Q: What does DD-r²SCANH give for Li10Mg4O9 (P4_2/nmc, #137)?
A: The calculated band gap is 7.66 eV.

Q: What does hybrid DFT (HSE06) give for SrBe(AsO4)F (Cc, #9)?
A: The calculated band gap is 6.48 eV.

Task: estimate the hybrid DFT (HSE06) result for Cu2Ga2Se3S (C2, #5).
Answer: calculated band gap 1.55 eV
Measurements on CuGaS0.5Se1.5 (alloy, I-42d) find an optical gap of 1.67 eV (absorption).

Task: estimate the hybrid DFT (HSE06) result for CaV3O8 (C2/m).
Answer: calculated band gap 2.45 eV